Simulation summary

HSE06 (on a learned potential's structures, which DFT didn't relax again where its forces were small, with any size correction from that potential's own relaxations, and in HSE06's lattice) predicts that BaLaFeTiO6 (Pma2) (ion: O, by: vacancy, directions: 1) (remark: here with no correction for the supercell's size) has a migration barrier for O by vacancies along the easiest path, by HSE06 of 0.58 eV.
r2SCAN predicts that the (010) surface of Ta4PtZn2 (Cmmm) has a surface energy of 2.45 J/m².
r2SCAN predicts that ordered FeAs0.25P0.75 (No. 6) has a net magnetic moment of 0.00 μB per atom.
r2SCAN predicts that the (110) surface of MgCdAs4 (P2221) has an ionization potential of 5.01 eV.